Computed values

formula & case & theory & remark & length of the shortest oxygen–zinc bond [angstrom] & longest O–Zn bond length [angstrom] & O(surface)-Hf(adsorbate) bond distance [angstrom] & H···A distance as acceptor A in O–H···A [angstrom] \\
\hline
a-InGaZnO4 with OH coverage of 6.9 nm⁻² & surface O atom (bonded to 2 Zn, and to Hf of the adsorbate; accepting an H bond from O; 1.7 Å below the adsorbate-free surface's top heavy atom) beside the adsorbed product of the step O-H* + O-Hf(NMe2)3* → (O)2Hf(NMe2)2* + HNMe2 (earlier: Hf(NMe2)4 binds at O-H and loses NMe2 as HNMe2), adsorption density 0.86 nm⁻² & r2SCAN+rVV10 & one small patch, and a learned potential made the glass; the surface is metastable, as it has a lower form; the product may have lower forms & 1.97 & 2.00 & 2.03 & 2.06 \\